First-principles data

Hf7C6O2 in No. 164; r2SCAN meta-GGA; density 11.59 g/cm³; energy above competing phases 81 meV/atom; cohesive energy 7.94 eV/atom; states at Fermi level 0.08 per eV per atom